First-principles data

Task: estimate the r2SCAN result for Ca2MgAg4Al3 (P-4m2).
Answer: lightness (L*) 90, a* -3, CIELAB b* 10 and colour coordinate C* (CIELAB) 10

Q: What does r2SCAN give for RhSr<sub>3</sub>Zn (Pmmn)?
A: The lightness (L*) is 77, the a* is -2, the CIELAB b* is -3 and the colour coordinate C* (CIELAB) is 4.

Q: What does r2SCAN give for HoNiAl2 (Cmcm, orthorhombic)?
A: The lightness (L*) is 78, the a* is 0.00, the CIELAB b* is 1 and the colour coordinate C* (CIELAB) is 1.

Q: What does r2SCAN give for AlCoMn<sub>2</sub> (F-43m)?
A: The lightness (L*) is 78, the a* is -2, the CIELAB b* is 4 and the colour coordinate C* (CIELAB) is 5.

Q: What does r²SCAN+rVV10 give for SrIn2Bi (P4/mmm)?
A: The lightness (L*) is 87, the a* is 1, the CIELAB b* is 1 and the colour coordinate C* (CIELAB) is 2.

Task: estimate the r2SCAN result for RhSi<sub>2</sub>Sr (P2<sub>1</sub>/m).
Answer: lightness (L*) 73, a* 2, CIELAB b* 4 and colour coordinate C* (CIELAB) 4

Q: What does r²SCAN+rVV10 give for K2MgBr6 (C2/m)?
A: The lightness (L*) is 66, the a* is 0.00, the CIELAB b* is 1 and the colour coordinate C* (CIELAB) is 1.

Q: What does r2SCAN give for Th2Hg3Sn3 (Pmmm)?
A: The lightness (L*) is 84, the a* is -2, the CIELAB b* is 7 and the colour coordinate C* (CIELAB) is 7.

Q: What does r²SCAN+rVV10 give for Bi<sub>4</sub>La<sub>5</sub>S (Immm)?
A: The lightness (L*) is 67, the a* is 0.00, the CIELAB b* is -1 and the colour coordinate C* (CIELAB) is 1.

Q: What does r2SCAN give for Ge<sub>3</sub>Ni<sub>5</sub> (Cmmm)?
A: The lightness (L*) is 76, the a* is 1, the CIELAB b* is 6 and the colour coordinate C* (CIELAB) is 6.

Q: What does r2SCAN give for Cu<sub>2</sub>RhSr (R3m)?
A: The lightness (L*) is 76, the a* is -2, the CIELAB b* is -1 and the colour coordinate C* (CIELAB) is 2.

Task: estimate the r2SCAN result for AgRu<sub>4</sub>Y<sub>5</sub> (P4/mmm).
Answer: lightness (L*) 74, a* -3, CIELAB b* 9 and colour coordinate C* (CIELAB) 9

Task: estimate the r2SCAN result for BPd<sub>3</sub> (Imm2).
Answer: lightness (L*) 81, a* 2, CIELAB b* 7 and colour coordinate C* (CIELAB) 7

Task: estimate the r2SCAN result for Ir<sub>3</sub>Mg<sub>2</sub>P (R-3m).
Answer: lightness (L*) 80, a* 3, CIELAB b* -2 and colour coordinate C* (CIELAB) 3

Q: What does r2SCAN give for IrRh<sub>2</sub>Zn<sub>5</sub> (I4/mmm)?
A: The lightness (L*) is 81, the a* is -3, the CIELAB b* is 3 and the colour coordinate C* (CIELAB) is 4.

Q: What does r2SCAN give for Co<sub>3</sub>Si<sub>2</sub>Y (Imma)?
A: The lightness (L*) is 75, the a* is 3, the CIELAB b* is 5 and the colour coordinate C* (CIELAB) is 6.

Q: What does r2SCAN give for As<sub>3</sub>CaNi<sub>5</sub> (Cmcm)?
A: The lightness (L*) is 78, the a* is 1, the CIELAB b* is 10 and the colour coordinate C* (CIELAB) is 10.

Task: estimate the r2SCAN result for V5Mn3 (P4/mmm).
Answer: lightness (L*) 79, a* 0.00, CIELAB b* 1 and colour coordinate C* (CIELAB) 1

Q: What does r2SCAN give for Ba<sub>2</sub>GeMg<sub>4</sub>Si<sub>3</sub> (P-4m2)?
A: The lightness (L*) is 70, the a* is -3, the CIELAB b* is -9 and the colour coordinate C* (CIELAB) is 10.

Q: What does r²SCAN+rVV10 give for BaAuSb (I41md)?
A: The lightness (L*) is 74, the a* is 3, the CIELAB b* is 12 and the colour coordinate C* (CIELAB) is 12.

Q: What does r2SCAN give for GeHfRh<sub>2</sub> (I4/mmm)?
A: The lightness (L*) is 78, the a* is 1, the CIELAB b* is 0.00 and the colour coordinate C* (CIELAB) is 1.

Task: estimate the r2SCAN result for Ca<sub>3</sub>CuPt (Pmmn).
Answer: lightness (L*) 79, a* 2, CIELAB b* 17 and colour coordinate C* (CIELAB) 17

Q: What does r2SCAN give for Zr3Ir2PdZn3 (P-62m)?
A: The lightness (L*) is 77, the a* is -4, the CIELAB b* is -1 and the colour coordinate C* (CIELAB) is 4.

Q: What does r2SCAN give for HfP<sub>3</sub>Sc<sub>2</sub> (C2/m)?
A: The lightness (L*) is 67, the a* is -2, the CIELAB b* is -5 and the colour coordinate C* (CIELAB) is 6.